Computed values

## Fe9PtPd2 in P-3m1, no. 164, (0001) face, 6.4 Å thick film
PBEsol+SOC results
work function φ: 4.90 eV

## Ba3SrCa2 in P4/mmm, no. 123, (1 1 0) face, 9.9 Å thick film
r2SCAN results
mean nearest-neighbor separation: 4.053 Å

## Hf3RhCo2 in P4/mmm, no. 123, (1 0 1) face, 11.9 Å thick film
HSE06 results
work function φ: 3.80 eV

## Ga8TeSe4S3 in P3m1, no. 156, cadmium substitutional on gallium (site 1 of 8), 1 in every 24 substituted
r2SCAN+D3(BJ) results
substitutional energy: 0.78 eV

## Ca2AgCu3Sn4 in P-4m2, no. 115, neutral vacancy on the calcium sublattice, 30-atom simulation cell, with respect to the elemental phases
PBEsol results
remark: doubtful
defect formation enthalpy ΔH_f: 3.19 eV

## Ti6NbBi in Amm2, no. 38
r2SCAN results
electronic DOS in a window of about ±0.4 eV centered on the Fermi energy: 1.126 states/eV per atom

## Fe3CoSi4 in R3, no. 146
HSE12 results
electronic DOS in a window of about ±0.4 eV centered on the Fermi energy: 0.150 states/eV per atom
near-E_F spin polarization: 44.97 %
largest on-site spin moment: 1.862 μB

## B20 NiSi in P213, (001) surface, 6.7 Å film
PBEsol results
electronic DOS in a window of about ±0.2 eV centered on the Fermi energy: 0.377 states/eV per atom

## scandium niobate in C2/m, no. 12, (1 1 0) face, 3.7 Å thick film
HSE06 results
ionization potential (IP): 8.08 eV

## Zr2Nb3Fe in R-3m, Ru substituting for Fe, 1 in 4
r2SCAN+rVV10 results
electronic DOS in a window of about ±0.4 eV centered on the Fermi energy: 0.852 states/eV per atom

## InGa2AlO6 in R-3
r2SCAN results
CBM effective mass: 0.29 m_0

## ZrSe2Br2 in C2/m
r2SCAN+D3(BJ)-ATM results
calculated maximum bandgap in the neighbourhood of the Fermi energy: 1.491 eV
calculated highest occupied to lowest unoccupied eigenvalue gap: 1.491 eV